| Crystal | Space group | Case | Functional | Remark | Result |
|---|---|---|---|---|---|
| Li2Al2VO5 | #13 | - | r2SCAN+U | - | shear modulus 116 GPa; Young's modulus 282 GPa |
| OsPt2Sb2As2Te2 | P21 | - | r2SCAN+rVV10 | - | formation energy -0.40 eV per atom |
| SrSeO3 (strontium selenite) | #62 | (210) slab | band alignment in G0W0 (on r2SCAN's bands) | the crystal distorts in a learned potential | ionisation energy by G0W0 at the most stable face 7.89 eV; electron affinity by G0W0 at the most stable face 1.00 eV |
| Cu16Al15AsTe16S16 | #1 | NSP calculation | B3LYP | - | density 4.38 g/cm³ |
| Mn3(PO4)2 (trimanganese bis(orthophosphate)) | #14 | - | r2SCAN+U | - | shear modulus 38 GPa; Young's modulus 99 GPa |
| CuTaSe2 | P63mc | - | HSE06 | - | theoretical least direct gap 1.55 eV |
| GdAs31Te16Se32 | #8 | - | r2SCAN+rVV10 | - | energy above competing phases 9 meV/atom |
| AuReO4 | #63 | - | r2SCAN | - | net magnetic moment 0.00 μB per atom |
| MnIn23As7TeSe24 | #8 | - | HSE06 | - | theoretical band gap 1.01 eV |
| NbCoGe | #216 | - | r2SCAN | - | density 8.18 g/cm³; energy above competing phases -186 meV/atom; cohesive energy 5.51 eV/atom |
| TaMnGa6 | #123 | - | r2SCAN | - | density 8.85 g/cm³; energy above competing phases 74 meV/atom; cohesive energy 3.64 eV/atom; states at Fermi level 0.20 per eV per atom |
| Sr8Cu4(AsO4)7(CO3)F | #6 | - | r2SCAN+U | - | shear modulus 21 GPa; Young's modulus 56 GPa |
| HfW2O8 | P213 | - | r2SCAN | - | formation energy -2.68 eV per atom |
| Zr30In5CBi18 | P-31m | (10-10) surface | r2SCAN | - | surface energy 0.95 J/m² |
| ScFeSi | Pnma | - | r2SCAN | - | largest atomic moment 2.43 μB; magnetisation 0.00 T; size of the spin polarisation at Fermi level 0.00 %; lead of parallel spins over the best other order -38 meV per magnetic atom |
| Ga3AsS3 | #31 | - | r2SCAN | - | volume 22.6 Å³ per atom |
| LiIn2GaSb2Te2 | #115 | - | G0W0 with spin-orbit coupling | - | theoretical band gap 0.87 eV |
| K2HfO3 | #62 | - | r2SCAN | - | net magnetic moment 0.00 μB per atom |
| FeCo2B3(100) surface | #62 | - | r2SCAN | - | work function 3.88 eV |
| Cs2Rb6K6Si4Te3F24 | R-3m | - | r2SCAN | - | shear modulus 7 GPa; Young's modulus 19 GPa |
| SrCuMgGaS4 | #144 | - | r2SCAN | - | formation energy -1.33 eV per atom |
| CrWO6 | P-1 | - | r2SCAN+U+rVV10 | - | formation energy -1.72 eV per atom |
| YCo4B4 | #86 | - | r2SCAN | - | bulk modulus 224 GPa |
| Mg15Zn4O19 | #148 | fluorine replacing oxygen | a hydrogen-like model (on r2SCAN's band mass) | a hydrogen-like estimate | F's donor level below the conduction-band bottom, by HSE06 0.03 eV; defect's deepest level by HSE06, from the nearer band edge 0.03 eV |